{"formula": "4H-carborundum", "sg": "P6_3mc, No. 186", "case": "Pd(Si) defect, minimum-energy configuration at every charge state", "xc": "DD-r2SCAN", "remark": "not checked against measurements", "lowest principal value of the defect elastic dipole, q = +1, Fermi energy at the valence-band maximum (expansion positive) [eV]": 6.4, "middle principal elastic dipole moment at charge +1, Fermi level at VBM (sign convention: positive expands the crystal) [eV]": 6.4, "largest principal value of the elastic dipole tensor in charge state +1 with the Fermi level at the VBM (positive for lattice expansion) [eV]": 11.4}
{"formula": "wurtzite aluminium nitride", "case": "V(N)-Si(Al) associate, minimum-energy configuration at every charge state", "xc": "DD-r2SCAN", "remark": "not checked against measurements", "P_min (q = 0), lowest principal value of the elastic dipole tensor P_ij (P > 0 for expansion) [eV]": -10.8, "second-largest principal component of the elastic dipole tensor for charge state 0 (positive if the defect expands the lattice) [eV]": -10.8, "largest principal value of the elastic dipole tensor in charge state 0 (positive for lattice expansion) [eV]": 10.1}
{"formula": "wurtzite ZnO", "sg": "P63mc", "case": "Cu on Zn's site next to F on O's site, in its lowest form at each charge", "xc": "HSE06", "remark": "not checked against measurements", "lowest principal value of the defect elastic dipole, q = +1, Fermi energy at the valence-band maximum (expansion positive) [eV]": 2.3, "middle principal elastic dipole moment at charge +1, Fermi level at VBM (sign convention: positive expands the crystal) [eV]": 6.2, "largest principal value of the elastic dipole tensor in charge state +1 with the Fermi level at the VBM (positive for lattice expansion) [eV]": 7.3}
{"formula": "HfZrO4 (hafnium zirconate)", "sg": "Pc, No. 7", "case": "O(i)-W(Hf) associate, atomically ordered alloy, global-minimum geometry for each charge state q", "xc": "r2SCAN", "remark": "the supercell may bias an open shell's anisotropy; not checked against measurements", "lowest principal value of the defect elastic dipole, q = -1, Fermi energy at the valence-band maximum (expansion positive) [eV]": 3.8, "middle principal elastic dipole moment at charge -1, Fermi level at VBM (sign convention: positive expands the crystal) [eV]": 5.0, "largest principal value of the elastic dipole tensor in charge state -1 with the Fermi level at the VBM (positive for lattice expansion) [eV]": 11.4}
{"formula": "alpha-gallium(III) nitride", "case": "Li(Ga) defect, minimum-energy configuration at every charge state", "xc": "r2SCAN", "remark": "not checked against measurements", "lowest principal value of the defect elastic dipole, q = -1, Fermi energy at the valence-band maximum (expansion positive) [eV]": 0.9, "middle principal elastic dipole moment at charge -1, Fermi level at VBM (sign convention: positive expands the crystal) [eV]": 2.7, "largest principal value of the elastic dipole tensor in charge state -1 with the Fermi level at the VBM (positive for lattice expansion) [eV]": 2.7}
{"formula": "elemental silicon-I", "case": "Cl(i)-As(Si) associate, minimum-energy configuration at every charge state", "xc": "HSE06", "remark": "the pair may not be bound", "lowest principal value of the defect elastic dipole, q = +2, Fermi energy at the valence-band maximum (expansion positive) [eV]": 6.5, "middle principal elastic dipole moment at charge +2, Fermi level at VBM (sign convention: positive expands the crystal) [eV]": 8.1, "largest principal value of the elastic dipole tensor in charge state +2 with the Fermi level at the VBM (positive for lattice expansion) [eV]": 27.9}
{"formula": "α-Ti", "sg": "P63/mmc", "case": "Ta on Ti's site", "xc": "r2SCAN", "remark": "the same calculation in PBEsol missed its lab check", "P_min, lowest principal value of the elastic dipole tensor P_ij (P > 0 for expansion) [eV]": 0.3, "intermediate eigenvalue of the elastic dipole tensor (positive for lattice expansion) [eV]": 0.3, "highest principal component of the elastic dipole tensor, P_max (positive for expansion of the host) [eV]": 1.6}
{"formula": "beta-trisilicon tetranitride", "case": "Ge(Si) defect, minimum-energy configuration at every charge state", "xc": "HSE06", "remark": "not checked against measurements", "P_min (q = 0), lowest principal value of the elastic dipole tensor P_ij (P > 0 for expansion) [eV]": 6.0, "second-largest principal component of the elastic dipole tensor for charge state 0 (positive if the defect expands the lattice) [eV]": 6.8, "largest principal value of the elastic dipole tensor in charge state 0 (positive for lattice expansion) [eV]": 6.9}